Computed values

| Compound | Symmetry | Theory | Remark | Calculated bandgap [eV] | experiment |
|---|---|---|---|---|---|
| RbVF6 | F-43m | DFT-HSE06 | - | 5.23 | - |
| Rb3TlAsTe4 | P3 | DFT-HSE06 | - | 1.46 | - |
| ruthenium tetraphosphide | P21/c | r2SCAN+rVV10 | - | 1.31 | RuP4 (r, CdP4 type, P21/c): band gap 0.38 eV (powder, 300 to 500 K, thermal gap, twice the resistivity activation energy, resistivity vs temperature) |
| Li2Fe4O7 | P21 | DFT-HSE06 | - | 3.49 | - |
| HfSeS2 | Pm | HSE06+D3 | - | 1.46 | - |
| Dy3Te2S3 | C2/m | DFT-r2SCAN | 4f levels left out | 2.09 | - |
| Li2Ca5Ag | I4/mcm | DFT-PBE | - | 0.00 | - |
| Co3AuN | Pm-3m | DFT-PBE | - | 0.00 | - |
| KF3 | I41/amd | DFT-HSE06 | - | 4.47 | - |
| NbI4 | P21/c | r2SCAN+rVV10 | - | 0.57 | - |
| BaPbMgF6 | I4mm | DFT-HSE06 | - | 6.18 | - |
| cubic EuNbO3 | - | DFT-r2SCAN | - | 0.00 | - |
| LuBiO3 | P4/nmm | r2SCANh | - | 1.17 | - |
| quartz-type BPO4 | P3121 | evGW0 | - | 11.42 | - |
| RbSrBi | P4/nmm | r2SCAN+rVV10 | - | 1.14 | - |
| cesium hexafluorophosphate | P63/mmc | DFT-HSE06 | - | 9.86 | - |